{"formula": "ZnSnS3", "sg": "R3c", "xc": "revPBE+D3", "remark": "doubtful: it includes the strain energy of another functional's geometry", "formation energy from the elements [eV atom⁻¹]": -0.6}
{"formula": "trigonal trimagnesium diarsenide", "xc": "PBE+D3(BJ)", "formation energy from the elements [eV atom⁻¹]": -0.6, "experiment": "Mg3As2 (cubic, Ia-3): formation enthalpy -421 kJ/mol"}
{"formula": "intermetallic CoCuGa2", "sg": "Pmn21, #31", "xc": "PET-OMat-S (machine-learned potential)", "formation energy from the elements [eV atom⁻¹]": -0.1}
{"formula": "Zr10Pb7", "sg": "P-31m", "xc": "SCAN", "remark": "doubtful: it includes the strain energy of another functional's geometry", "formation energy from the elements [eV atom⁻¹]": -0.5}
{"formula": "CdSnO2 (cadmium tin oxide)", "sg": "P4/nmm, #129", "xc": "vdW-DF-cx", "formation energy from the elements [eV atom⁻¹]": -1.1}
{"formula": "TaCoP (tantalum cobalt phosphide)", "sg": "Pnma, #62", "xc": "GGA-PBE", "formation energy from the elements [eV atom⁻¹]": -0.8}
{"formula": "Ti4CN3", "sg": "Pmmm, #47", "xc": "r²SCAN", "formation energy from the elements [eV atom⁻¹]": -1.7}
{"formula": "MoTiSe2Te2", "case": "two-dimensional structure", "xc": "MS2", "remark": "doubtful: it includes the strain energy of another functional's geometry", "formation energy from the elements [eV atom⁻¹]": -0.6}